{"formula": "ZnBe4Se5", "sg": "P2_1, No. 4", "case": "(301) face", "xc": "r²SCAN+rVV10", "specific surface energy [J/m2]": 0.6}
{"formula": "CaSb2Te4", "sg": "R-3m, No. 166", "case": "(0001) face", "xc": "r²SCAN+rVV10", "specific surface energy [J/m2]": 0.1}
{"formula": "TlDy15O23(O2)", "sg": "P1, No. 1", "case": "(11-1) face", "xc": "r²SCAN", "specific surface energy [J/m2]": 1.0}
{"formula": "Hf2CI2", "sg": "P2_1/m, No. 11", "case": "(001) face", "xc": "r²SCAN+rVV10", "specific surface energy [J/m2]": 0.1}
{"formula": "Ca3B2N4", "sg": "I213", "case": "(312) surface", "xc": "r²SCAN", "remark": "may be polar", "specific surface energy [J/m2]": 1.1}
{"formula": "Mg2Ni3Pt", "sg": "R-3m, No. 166", "case": "(11-29) face", "xc": "r²SCAN", "specific surface energy [J/m2]": 1.8}
{"formula": "Hg8GaGe2AsTe16", "sg": "P-4, No. 81", "case": "(001) face", "xc": "r²SCAN+rVV10", "specific surface energy [J/m2]": 0.3}
{"formula": "Sc4C3", "sg": "I-43d, No. 220", "case": "(100) face", "xc": "r²SCAN+rVV10", "remark": "may be polar", "specific surface energy [J/m2]": 2.4}
{"formula": "Si3CO4", "sg": "Cmcm, No. 63", "case": "(100) face", "xc": "r²SCAN", "specific surface energy [J/m2]": 1.2}
{"formula": "SrLa3Cr2Ru2O12", "sg": "P1, No. 1", "case": "(1-12) face", "xc": "r²SCAN", "specific surface energy [J/m2]": 1.5}
{"formula": "Y2AgSiAs", "sg": "R3m, No. 160", "case": "(01-12) face", "xc": "r²SCAN", "specific surface energy [J/m2]": 1.1}
{"formula": "LiSbO2", "sg": "C2/c, No. 15", "case": "(010) face", "xc": "r²SCAN", "specific surface energy [J/m2]": 0.1}
{"formula": "cubic SrTiO3", "case": "(210) face", "xc": "r²SCAN", "specific surface energy [J/m2]": 1.3}
{"formula": "orthorhombic ZnSiN2", "sg": "Pna2_1, No. 33", "case": "(120) face", "xc": "r²SCAN+rVV10", "specific surface energy [J/m2]": 2.5}
{"formula": "Ag11MnGeAs3Se16", "sg": "Cm, No. 8", "case": "(021) face", "xc": "r²SCAN+rVV10", "specific surface energy [J/m2]": 0.3}
{"formula": "Mg3Sn3O6N2", "sg": "R-3m, No. 166", "case": "(01-12) face", "xc": "r²SCAN", "remark": "may be polar", "specific surface energy [J/m2]": 1.9}
{"formula": "Rb3Er2SbS6", "sg": "C2/m, No. 12", "case": "(131) face", "xc": "r²SCAN", "specific surface energy [J/m2]": 0.3}
{"formula": "ScTi5N3", "sg": "Imma", "case": "(100) surface", "xc": "r²SCAN", "specific surface energy [J/m2]": 1.7}
{"formula": "Y3InSe6", "sg": "Cmc2_1, No. 36", "case": "(131) face", "xc": "r²SCAN+rVV10", "specific surface energy [J/m2]": 0.7}
{"formula": "CaY5RuIr3Ge2Si4", "sg": "Cm, No. 8", "case": "(001) face", "xc": "r²SCAN", "specific surface energy [J/m2]": 1.1}
{"formula": "Ta3Co3GaSiAs", "sg": "P2_12_12_1, No. 19", "case": "(010) face, non-spin-polarized", "xc": "r²SCAN", "specific surface energy [J/m2]": 2.5}
{"formula": "Ga4Al5Sb9", "sg": "I-4m2", "case": "(211) surface", "xc": "r²SCAN+rVV10", "remark": "may be polar", "specific surface energy [J/m2]": 0.9}
{"formula": "Ta10Ni2Rh3", "sg": "Pnnm, No. 58", "case": "(111) face, non-spin-polarized", "xc": "r²SCAN", "specific surface energy [J/m2]": 2.8}
{"formula": "Zr3AlO", "sg": "Cmcm, No. 63", "case": "(130) face", "xc": "r²SCAN", "specific surface energy [J/m2]": 1.6}